According to r2SCAN, ErTa3C4 [Cmmm, orthorhombic] has a ΔE_f of -0.70 eV atom⁻¹.

According to DD-r²SCANH with spin-orbit coupling, TlMg16Ga7P8N32 [Cm, monoclinic] has a theoretical E_gap of 4.39 eV.

According to r2SCAN, Ca8Mn3N8 [C2/m] has a shear modulus of elasticity of 46 GPa and a modulus of elasticity of 116 GPa.

According to DD-r²SCANH with spin-orbit coupling, SbS2 [C2/m, monoclinic] has a theoretical E_gap of 1.73 eV.

At the the study of adsorption in HSE06 (starting from r²SCAN+rVV10's structures) level, the (100) surface of Cu2CdSnSe2S2 [C2] shows an adsorption energy E_ads of O at the HSE06 level of 2.63 eV, an adsorption energy E_ads of S at the HSE06 level of 1.30 eV and an E_ads(O) − E_ads(S) (HSE06) of 1.332 eV.

According to r2SCAN, LiCu2F5 [C2/c, monoclinic] has a magnetic moment of 0.00 μB/atom.

At the r²SCAN+rVV10 level, telluronevskite (Bi3TeSe2) [P-3m1] shows a density ρ of 7.98 g/cm3, a decomposition energy (negative if stable) of 2 meV/atom, a crystal binding energy relative to isolated atoms of 2.91 eV atom⁻¹ and a D(E_F) of 0.05 per eV per atom.

According to r2SCAN, a (100)-oriented surface of cubic Laves phase HfNi2 (remark: on (100), N next to Hf, H to Hf and Ni) has an energy barrier for NH3 dissociation from the molecularly adsorbed state (r²SCAN) of 0.65 eV, a r2SCAN dissociative adsorption energy of NH3 (adjacent fragments) of -2.08 eV and a DFT-r2SCAN transition-state energy for bond cleavage in NH3 of -0.677 eV.